Calculated properties

Within r2SCAN+rVV10, a supported Ti_6 cluster on bare m-HfO2(-111) (unreacted adsorbed state) (remark: this method missed its lab check; rests on an intact structure that is metastable against reacting with the surface; the program warned about an electronic state; the flat form isn't level) is found to have an energy of the non-flat (heaped or upright) geometry referenced to the flat-lying geometry of -0.94 eV.
a 2-atom Co cluster on α-cristobalite SiO2(101) with 4.9 NH2 per nm² (unreacted with the surface) was studied in rev-vdW-DF2 (remark: the same calculation in r2SCAN+rVV10 missed its lab check; may include a change of the surface itself; rests on an intact structure that is metastable against reacting with the surface; the surface is metastable, as it has a lower form), where its energy of the non-flat (heaped or upright) geometry referenced to the flat-lying geometry equals -0.38 eV.
Within HSE06+D3(BJ)//r2SCAN+rVV10, a supported Fe_6 cluster on a single layer of MoTe2 (unreacted adsorbed state) (remark: the same calculation in r2SCAN+rVV10 missed its lab check; a larger cell may hold a lower, longer shape; the flat form isn't level) is found to have an energy of the non-flat (heaped or upright) geometry referenced to the flat-lying geometry of 0.09 eV.